With HSE06 hybrid DFT, we obtain for tetragonal Fr2AsIBr4 (I4mm) an elastic modulus C13 of 6.05 GPa, an elastic modulus C33 of 12.57 GPa, an elastic modulus C44 of 5.30 GPa, a Hill-averaged Poisson ratio of 0.267, a longitudinal sound velocity vl (polycrystalline) of 1.771 km s⁻¹ and a polycrystalline shear wave velocity of 0.999 km s⁻¹.
With GGA-PBEsol, we obtain for trigonal Mg2SrS3 (P-3m1) an elastic modulus C13 of 41.35 GPa, an elastic modulus C33 of 126.5 GPa, an elastic modulus C44 of 45.80 GPa, a Hill-averaged Poisson ratio of 0.247, a longitudinal sound velocity vl (polycrystalline) of 6.210 km s⁻¹ and a polycrystalline shear wave velocity of 3.599 km s⁻¹.
Calculations on trigonal CdHg2Zn3S6 (P3m1) with GGA-PBEsol yield an elastic modulus C13 of 47.94 GPa, an elastic modulus C33 of 126.3 GPa, an elastic modulus C44 of 19.51 GPa, a Hill-averaged Poisson ratio of 0.349, a longitudinal sound velocity vl (polycrystalline) of 4.140 km s⁻¹ and a polycrystalline shear wave velocity of 1.995 km s⁻¹.
Calculations on tetragonal AgAl3As2Se2 (P-4m2) with DFT-LDA yield an elastic modulus C13 of 59.09 GPa, an elastic modulus C33 of 99.62 GPa, an elastic modulus C44 of 31.03 GPa, a Hill-averaged Poisson ratio of 0.333, a longitudinal sound velocity vl (polycrystalline) of 4.894 km s⁻¹ and a polycrystalline shear wave velocity of 2.449 km s⁻¹.
Calculations on tetragonal AuAg2Zn (P4/mmm) with GGA-PBEsol yield an elastic modulus C13 of 117.0 GPa, an elastic modulus C33 of 159.6 GPa, an elastic modulus C44 of 46.75 GPa, a Drude plasma energy ħω_p averaged over directions of 8.214 eV, an in-plane Drude plasma frequency of 8.261 eV and a Drude ħω_p (c-axis component) of 8.118 eV.
Calculations on Mo3S5Se (R3) with GFN1-xTB (tight binding) (remark: doubtful: it relaxed to a cell whose proportions differ from the given one's by over 8%) yield an elastic modulus C13 of 13.32 GPa, an elastic modulus C33 of 66.12 GPa, an elastic modulus C44 of 2.79 GPa and a Hill-averaged Poisson ratio of 0.347.
Calculations on Co7Al2 (P-3m1) with r2SCAN meta-GGA yield an elastic modulus C13 of 81.13 GPa, an elastic modulus C33 of 352.1 GPa, an elastic modulus C44 of 88.36 GPa, a maximum site-projected spin moment of 2.141 μ_B, a Hill-averaged Poisson ratio of 0.268 and a longitudinal sound velocity vl (polycrystalline) of 6.393 km s⁻¹.
With GGA-PBEsol, we obtain for tetragonal Ti2HfZn (I4/mmm) an elastic modulus C13 of 75.68 GPa, an elastic modulus C33 of 175.7 GPa, an elastic modulus C44 of 56.52 GPa, a Drude plasma energy ħω_p averaged over directions of 2.584 eV, an in-plane Drude plasma frequency of 2.618 eV and a Drude ħω_p (c-axis component) of 2.514 eV.
Calculations on tetragonal Mg2Zn3O5 (I-4m2) with GGA-PBEsol yield an elastic modulus C13 of 122.0 GPa, an elastic modulus C33 of 156.8 GPa, an elastic modulus C44 of 67.96 GPa, a Hill-averaged Poisson ratio of 0.361, a longitudinal sound velocity vl (polycrystalline) of 6.479 km s⁻¹ and a polycrystalline shear wave velocity of 3.024 km s⁻¹.
Calculations on tetragonal VCrW (I4mm) with HSE06 hybrid DFT yield an elastic modulus C13 of 168.1 GPa, an elastic modulus C33 of 480.7 GPa, an elastic modulus C44 of 97.95 GPa, a Hill-averaged Poisson ratio of 0.310, a longitudinal sound velocity vl (polycrystalline) of 6.046 km s⁻¹ and a polycrystalline shear wave velocity of 3.175 km s⁻¹.
Calculations on tetragonal MgLu2Zn (P4/mmm) with GGA-PBEsol yield an elastic modulus C13 of 49.33 GPa, an elastic modulus C33 of 56.68 GPa, an elastic modulus C44 of 54.57 GPa, a Drude plasma energy ħω_p averaged over directions of 3.554 eV, an in-plane Drude plasma frequency of 3.227 eV and a Drude ħω_p (c-axis component) of 4.131 eV.
Calculations on trigonal NaIrTe2 (P-3m1) with GGA-PBEsol yield an elastic modulus C13 of 31.96 GPa, an elastic modulus C33 of 47.50 GPa, an elastic modulus C44 of 21.49 GPa, a Hill-averaged Poisson ratio of 0.268, a longitudinal sound velocity vl (polycrystalline) of 3.325 km s⁻¹ and a polycrystalline shear wave velocity of 1.871 km s⁻¹.
With HSE06 hybrid DFT, we obtain for tetragonal InNi2Sn (P4/mmm) an elastic modulus C13 of 110.7 GPa, an elastic modulus C33 of 174.4 GPa, an elastic modulus C44 of 43.83 GPa, a Hill-averaged Poisson ratio of 0.367, a longitudinal sound velocity vl (polycrystalline) of 4.338 km s⁻¹ and a polycrystalline shear wave velocity of 1.990 km s⁻¹.
With GGA-PBEsol, we obtain for tetragonal MgPt2Al (I4/mmm) an elastic modulus C13 of 145.8 GPa, an elastic modulus C33 of 221.2 GPa, an elastic modulus C44 of 91.24 GPa, a Hill-averaged Poisson ratio of 0.325, a longitudinal sound velocity vl (polycrystalline) of 4.598 km s⁻¹ and a polycrystalline shear wave velocity of 2.339 km s⁻¹.
With r2SCAN meta-GGA, we obtain for tetragonal ZnAl3 (I4/mmm) an elastic modulus C13 of 65.91 GPa, an elastic modulus C33 of 132.6 GPa, an elastic modulus C44 of 34.67 GPa, a Drude plasma energy ħω_p averaged over directions of 11.93 eV, an in-plane Drude plasma frequency of 11.99 eV and a Drude ħω_p (c-axis component) of 11.78 eV.
With vdW-DF2, we obtain for Ru2AlP (P4/mmm) an elastic modulus C13 of 90.32 GPa, an elastic modulus C33 of 343.2 GPa, an elastic modulus C44 of 40.70 GPa, a Hill-averaged Poisson ratio of 0.323, a longitudinal sound velocity vl (polycrystalline) of 5.943 km s⁻¹ and a polycrystalline shear wave velocity of 3.042 km s⁻¹.
With r2SCAN meta-GGA, we obtain for Nb3Ru (P4/mmm) an elastic modulus C13 of 141.9 GPa, an elastic modulus C33 of 341.5 GPa, an elastic modulus C44 of 70.93 GPa, a Hill-averaged Poisson ratio of 0.345, a longitudinal sound velocity vl (polycrystalline) of 5.785 km s⁻¹ and a polycrystalline shear wave velocity of 2.812 km s⁻¹.
Calculations on LaAgOSe (P4/nmm) with GGA-PBEsol yield an elastic modulus C13 of 54.56 GPa, an elastic modulus C33 of 87.27 GPa, an elastic modulus C44 of 36.52 GPa, a Hill-averaged Poisson ratio of 0.287, a longitudinal sound velocity vl (polycrystalline) of 4.169 km s⁻¹ and a polycrystalline shear wave velocity of 2.277 km s⁻¹.
With GGA-PBEsol, we obtain for tetragonal KLiCdS2 (I-4m2) an elastic modulus C13 of 12.27 GPa, an elastic modulus C33 of 46.47 GPa, an elastic modulus C44 of 3.36 GPa and a Hill-averaged Poisson ratio of 0.329.
Calculations on tetragonal Pd2GaSi (P4/mmm) with GGA-PBEsol yield an elastic modulus C13 of 145.8 GPa, an elastic modulus C33 of 181.2 GPa, an elastic modulus C44 of 41.76 GPa, a Drude plasma energy ħω_p averaged over directions of 6.626 eV, an in-plane Drude plasma frequency of 6.870 eV and a Drude ħω_p (c-axis component) of 6.109 eV.
Calculations on tetragonal CuAlSiSe4 (I-4) with HSE12 yield an elastic modulus C13 of 33.73 GPa, an elastic modulus C33 of 72.04 GPa, an elastic modulus C44 of 39.10 GPa, a Hill-averaged Poisson ratio of 0.230, a longitudinal sound velocity vl (polycrystalline) of 4.269 km s⁻¹ and a polycrystalline shear wave velocity of 2.529 km s⁻¹.
With r2SCAN meta-GGA, we obtain for rhombohedral Ga4Al3N7 (R3m) an elastic modulus C13 of 77.05 GPa, an elastic modulus C33 of 623.1 GPa, an elastic modulus C44 of 158.1 GPa, a Hill-averaged Poisson ratio of 0.210, a longitudinal sound velocity vl (polycrystalline) of 9.109 km s⁻¹ and a polycrystalline shear wave velocity of 5.521 km s⁻¹.
With GGA-PBEsol, we obtain for Zr2WIn (P4/mmm) an elastic modulus C13 of 106.1 GPa, an elastic modulus C33 of 147.8 GPa, an elastic modulus C44 of 61.84 GPa, a Hill-averaged Poisson ratio of 0.322, a longitudinal sound velocity vl (polycrystalline) of 4.498 km s⁻¹ and a polycrystalline shear wave velocity of 2.303 km s⁻¹.
With GGA-PBEsol, we obtain for tetragonal Pb2MgS2Se (I4/mmm) an elastic modulus C13 of 21.61 GPa, an elastic modulus C33 of 121.5 GPa, an elastic modulus C44 of 7.00 GPa and a Hill-averaged Poisson ratio of 0.330.